Formula	Space group	System	Method	Remark	Result
monoclinic ZrO2	P21/c	interstitial Cr	HSE06	-	distance from the Cr atom to its nearest neighbour, O (charge +4) 1.78 Å; distance from the Cr atom to its nearest neighbour, O (charge +3) 1.90 Å; distance from the Cr atom to its nearest neighbour, O (charge +2) 1.93 Å; distance from the Cr atom to its nearest neighbour, O (charge +1) 1.97 Å; distance from the Cr atom to its nearest neighbour, O (charge 0) 1.99 Å; distance from the Cr atom to its nearest neighbour, O (charge -1) 2.00 Å
tetragonal BaTiO3	P4mm	Cr on Ti's site	r2SCAN	the perfect host is probably unstable at 0 K	distance from the Cr atom to its nearest neighbour, O (charge +2) 1.67 Å; displacement of the Cr atom from the lattice site (charge +2) 0.13 Å; distance from the Cr atom to its nearest neighbour, O (charge +1) 1.77 Å; displacement of the Cr atom from the lattice site (charge +1) 0.12 Å; distance from the Cr atom to its nearest neighbour, O (charge 0) 1.78 Å; displacement of the Cr atom from the lattice site (charge 0) 0.02 Å
ferroelectric LiNbO₃	-	Cr at an interstitial site	DD-RSH-CAM	this charge state isn't settled	distance from the Cr atom to its nearest neighbour, O (charge +2) 1.95 Å
cubic SrTiO₃	Pm3̄m, cubic	substitutional Cr on the Sr site	DD-RSH-CAM	-	distance from the Cr atom to its nearest neighbour, O (charge +3) 1.50 Å; displacement of the Cr atom from the lattice site (charge +3) 1.18 Å; distance from the Cr atom to its nearest neighbour, O (charge +1) 1.86 Å; displacement of the Cr atom from the lattice site (charge +1) 1.05 Å; distance from the Cr atom to its nearest neighbour, O (charge 0) 2.14 Å; displacement of the Cr atom from the lattice site (charge 0) 0.80 Å
rhombohedral ZnInGaO₄	R3m, rhombohedral	substitutional Cr on the Ga site	HSE06	-	distance from the Cr atom to its nearest neighbour, O (charge +2) 1.67 Å; displacement of the Cr atom from the lattice site (charge +2) 0.05 Å; distance from the Cr atom to its nearest neighbour, O (charge +1) 1.79 Å; displacement of the Cr atom from the lattice site (charge +1) 0.01 Å; distance from the Cr atom to its nearest neighbour, O (charge 0) 1.92 Å; displacement of the Cr atom from the lattice site (charge 0) 0.04 Å
alpha-quartz SiO₂	-	substitutional Cr on the Si site	DD-RSH-CAM	-	distance from the Cr atom to its nearest neighbour, O (charge -1) 1.83 Å; displacement of the Cr atom from the lattice site (charge -1) 0.27 Å; distance from the Cr atom to its nearest neighbour, O (charge -2) 1.97 Å; displacement of the Cr atom from the lattice site (charge -2) 0.24 Å
α-SnO	P4/nmm, tetragonal	Cr at an interstitial site	HSE06	-	distance from the Cr atom to its nearest neighbour, O (charge +1) 1.95 Å; distance from the Cr atom to its nearest neighbour, O (charge 0) 1.96 Å
tetragonal PbTiO3	P4mm	Cr on Ti's site	r2SCAN	-	distance from the Cr atom to its nearest neighbour, O (charge +2) 1.61 Å; displacement of the Cr atom from the lattice site (charge +2) 0.06 Å; distance from the Cr atom to its nearest neighbour, O (charge +1) 1.60 Å; displacement of the Cr atom from the lattice site (charge +1) 0.01 Å; distance from the Cr atom to its nearest neighbour, O (charge -1) 1.88 Å; displacement of the Cr atom from the lattice site (charge -1) 0.17 Å